First-principles data

As1 Ga1 In2 N2 (P3m1, trigonal) was studied in PET-OMat-S (machine-learned potential), where its atomic volume equals 18.3 Å^3/atom.
Fe5 Mn3 (Cmm2, orthorhombic) was studied in LDA, where its electronic density of states near the Fermi level (within about 0.2 eV) equals 1.409 states/eV per atom, its spin polarization around the Fermi energy equals 33.97 % and its maximum local spin moment equals 2.065 μ_B.
Within PET-MAD-S 1.6 (machine-learned potential), ordered Ga0.25Al0.75N (Pm, monoclinic) (under uniaxial strain of -1% in the [100] direction) is found to have a strain energy of 1.109 meV/atom and a longitudinal stress in uniaxial tension (+) or compression (−) of -3.307 GPa.
HP3-SiS2 ((001) plane strained biaxially by -0.75%) was studied in LDA, where its calculated minimum vertical band gap equals 2.671 eV.